ZrO₂:Sn (6.25 cat%) in the monoclinic P21/c phase, in-plane lattice fixed to the polar phase's (001) plane at +2% biaxial strain, most stable orientation of this phase, one Zr₃₀Sn₂O₆₄ special quasirandom structure | r2SCAN+rVV10 | mean Bader net atomic charge on tin 2.60 e | mean Bader net atomic charge on zirconium 2.69 e | mean Bader net atomic charge on oxygen -1.34 e